* FeCd4OSe4(100) surface (I-4, #82), 18.1-Å-thick slab: HSE06 ionization potential 6.12 eV
* Au2Cs3I (C2/c, #15): SevenNet-l3i5 (machine-learned potential) volume 53.3 A^3/atom
* NbZr3Hf(010) surface (P-1, #2), 14.0-Å-thick slab: r2SCAN ⟨dNN⟩ 2.864 angstrom, slab thickness between the outermost nuclei 13.49 angstrom, minimum interatomic distance 2.759 angstrom
* SnGe5 (P1, #1), antimony incorporated on the tin sublattice (Sb_Sn) (site 2 of 2), 1/6 substitution: r2SCAN length of lattice vector a 4.132 angstrom, unit-cell edge length b 8.278 angstrom, lattice constant c 9.238 angstrom, avg. dopant–NN distance (4 neighbors) 2.665 angstrom, ΔV_atom/V_atom 0.898 %
* Cr3Ge (Pm-3n), Sn substituting for Ge, 1 in 8: SCAN+rVV10 density of states within about 0.4 eV of the Fermi energy 0.747 states/eV per atom
* NiIr4Ca2P3 (P-4m2, #115), neutral interstitial oxygen (O_i), supercell size: 30 atoms: HSEsol density of states within about 0.4 eV of the Fermi energy 0.410 states/eV per atom
* CsAgBr2Cl (I4/mmm): PBEsol length of lattice vector a 7.524 angstrom, lattice constant c 10.46 angstrom
* CoV8(110) surface (I4/mmm, #139), 12.3-Å-thick slab: r2SCAN γ_surf 2.93 J/m²
* AlSc2YC (P4/mmm, #123), neutral antisite yttrium on the aluminum sublattice (Y_Al), 30-atom host supercell, chemical potentials taken from the elemental phases: PBEsol defect formation enthalpy ΔHf 3.16 eV
* GaTi2(001) surface (Cmcm, #63), 4.5-Å-thick slab: LDA (remark: doubtful: it includes the strain energy of another functional's geometry) γ_surf 2.10 J/m²
* IrMgGe(100) surface (P4/nmm, #129), 10.2-Å-thick slab: PBEsol vacuum work function 4.35 eV
* BaClBr (Pnma, #62): r2SCAN calculated max. energy gap near EF 5.434 eV, calculated HOMO-LUMO gap 5.434 eV
* TiTa2C3 (Pmmm, #47): PBEsol density of states within about 0.4 eV of the Fermi energy 0.311 states/eV per atom
* Ba2Au4Ga3Sn (P-4m2), neutral Au vacancy (site 3 of 3), 30-atom cell: PBEsol density of states within about 0.4 eV of the Fermi energy 0.522 states/eV per atom
* Hf5MnSb2 (C2/c), neutral Hf vacancy (15-fold site), 32-atom cell, from the pure elements: r2SCAN (remark: doubtful) defect formation enthalpy ΔHf 2.64 eV
* VCaB4 (P6/mmm, #191), titanium incorporated on the vanadium sublattice (Ti_V), 1/4 substitution: r2SCAN density of states within about 0.4 eV of the Fermi energy 0.318 states/eV per atom
* In3PAs2(100) surface (Imm2, #44), 6.4-Å-thick slab: r2SCAN γ_surf 0.66 J/m²
* dirubidium chromium tetrachloride(100) surface (I4/mmm, #139), 9.9-Å-thick slab: PBEsol density of states within about 0.2 eV of the Fermi energy 0.153 states/eV per atom, spin polarization ratio near the Fermi energy 100 %, largest on-site spin moment 3.574 μB
* Ge11Si (C2, #5), neutral germanium vacancy (V_Ge) (site 4 of 6), Si-rich environment, 48 atoms per supercell: rev-vdW-DF2 (remark: doubtful: it includes the strain energy of another functional's geometry) defect formation enthalpy ΔHf 1.42 eV
* Ca2PtPd (Fm-3m), (110) surface, 4.9 Å film: optB88-vdW vacuum work function 3.13 eV
* AuNaS2O8 (P21/c, #14), neutral interstitial sulfur (S_i), 48-atom host supercell, chemical potentials taken from the elemental phases: WC (remark: doubtful: it includes the strain energy of another functional's geometry) defect formation enthalpy ΔHf 1.36 eV
* Pd3Mo2 (I4/mmm, #139): vdW-DF3-opt2 density of states within about 0.2 eV of the Fermi energy 0.910 states/eV per atom
* In5Ag(110) surface (P4/mmm, #123), 6.9-Å-thick slab: LDA (remark: doubtful) density of states within about 0.2 eV of the Fermi energy 0.343 states/eV per atom
* AgIn2Ga9 (P4/mmm): r2SCAN length of lattice vector a 4.219 angstrom, lattice constant c 12.93 angstrom